Simulation summary

PET-OMat-S (machine-learned potential) predicts that rhombohedral Al2W5C3 (#166) has a bulk modulus K of 216 GPa.
PBEsol gives MgSn2ZnTe4 (P2/m) a bulk modulus K of 51 GPa.
PBEsol gives monoclinic MoHfTi2C4 (#12) (in the unit cell of Ti2VMoC4) a bulk modulus K of 396 GPa.
MACE-MPA-0 (machine-learned potential) predicts that tetragonal Fe2MnMgN (#123) has a bulk modulus K of 132 GPa.
PET-MAD-S 1.6 (machine-learned potential) gives tetragonal AgAu2Sb (#123) a bulk modulus K of 93 GPa.
SOGGA gives orthorhombic MoTi3Si4 (#47) a bulk modulus K of 164 GPa.
SevenNet-l3i5 (machine-learned potential) predicts that tetragonal Co4Sc5Si (#123) has a bulk modulus K of 111 GPa.
PBEsol predicts that trigonal SnMnCl6 (#149) (remark: not the ground state) has a bulk modulus K of 37 GPa.
EAM (force field) gives orthorhombic Pt3CoFe2 (#65) a bulk modulus K of 220 GPa.
SevenNet-l3i5 (machine-learned potential) gives Ni3Sn (Pm-3m) (on the lattice of Ni3Fe) a bulk modulus K of 369 GPa.
PET-OMat-S (machine-learned potential) gives hexagonal MoTiP2 (#194) a bulk modulus K of 166 GPa.
PET-OMat-S (machine-learned potential) gives monoclinic Ni2PtCo3 (#10) a bulk modulus K of 174 GPa.